First-principles data

When the perfect 60° dislocation in GaAs (space group F-43m) (Burgers vector 1/2⟨110⟩, line along ⟨110⟩, glide plane (111), core structure: glide set, with a 5/7 ring and a single period, dipole array with cores 20 Å apart) is calculated with r2SCAN (remark: not checked against measurements), the shortest Ga–As bond at the As dislocation core is 2.38 Å, the d_max(Ga–As) at the As core is 2.63 Å and the As–As bond distance in the As core is 2.46 Å.